Crystal & Space group & Method & Remark & Energy relative to the P-3m1 structure [meV/atom] \\
\hline
tetragonal Zn$_2$InSb$_2$ & I4/mmm & LDA & doubtful: it includes the strain energy of another functional's geometry & 54.17 \\
cubic NiO$_2$ & Fm$\bar{3}$m & r2SCAN & doubtful: it includes the strain energy of another functional's geometry & 520.0 \\